Bi1 Ca1 (P6_3/mmc), (10-10) surface plane, 4.2 Å slab by SG4 (remark: doubtful: it includes the strain energy of another functional's geometry) → surface energy 0.55 J/m2
Ag3 Au3 Cu1 (Imm2) by DFT-HSE06 (remark: doubtful: the cell and its end members may not have kept one structure) → energy of mixing ΔE_mix (reference states: Ag6Cu and Au6Cu, both in space group Immm) -41.21 meV per atom
Au2 Cu1 Ga1 Sc4 (R-3m), (11-20) surface plane, 7.0 Å slab by DFT-r2SCAN → vacuum work function 3.84 eV
ordered Ga0.2Al0.8P0.8As0.2 (Imm2), (100) surface plane, 3.9 Å slab by DFT-PBEsol → CBM depth below vacuum 3.81 eV
MAX-phase Ti2GaC, Se substitutional on C (Se_C), 1 of 8 replaced by DFT-PBEsol → mean density of states in a window of roughly ±0.4 eV centred on EF 0.425 states/eV per atom
Hf4 N4 Nb1 (I4/m), neutral Hf-on-Nb antisite defect (Hf_Nb), 36-atom host supercell, chemical potentials taken from the elemental phases by DFT-PBEsol → formation energy -0.44 eV
Ru1 Ta8 (I4/mmm), (110) surface plane, 13.8 Å slab by r2SCAN+SOC (remark: doubtful: it includes the strain energy of another functional's geometry) → surface energy 2.77 J/m2
tetragonal BaTiO3, neutral Ti monovacancy (V_Ti), 40-site supercell by vdW-DF → net spin magnetization integrated over the cell 3.997 μB, highest spin magnetic moment among all atomic sites 0.515 μB
Zr4NiAg (P4/mcc), (101) surface, 4.1 Å film by BEEF-vdW → calculated VBM–CBM gap 0.00 eV
Co1 Mn1 Ru1 V1 (F-43m) by optB86b-vdW → mean density of states in a window of roughly ±0.2 eV centred on EF 0.642 states/eV per atom, mean magnitude of the group velocity on the Fermi surface 2.550 10⁵ m/s, spin polarization ratio near the Fermi energy 43.26 %, highest spin magnetic moment among all atomic sites 3.149 μB
SnGeO3 (R-3), sheet, 1 layer by HISS → calculated minimum direct energy gap 5.352 eV, hole effective mass mh* harmonically averaged over directions 1.264 m0
AlB2-type ZrB2 (P6/mmm), Ce substitutional on Zr (Ce_Zr), 1 of 8 replaced by MACE-MPA-0 (machine-learned potential) → substitution energy 2.67 eV